DFT results

* OH-terminated amorphous HfO2 (6.7 OH nm⁻²), reaction [C6H13S]* + Hf(NMe2)4 → NMe2* + [C6H13S]Hf(NMe2)3 (Hf(NMe2)4 = tetrakis(dimethylamido)hafnium) at a full inhibitor layer of hexanethiol (bound by HexSH + OH* → C6H13S* + H2O; 4.2 per nm²), less one molecule per cell,, supercell area 1.19 nm², p_gas = 10 Pa: transition-state theory on rev-vdW-DF2//r2SCAN+rVV10 (remark: not checked against measurements; from a constrained structure, not a true saddle; in the adsorbed product the ligand only bridges to the surface; one patch of a glass that a learned potential made; the constraint may raise the top; with estimated vibrations) log10 of the reverse rate constant in s⁻¹ (250 °C) 10.0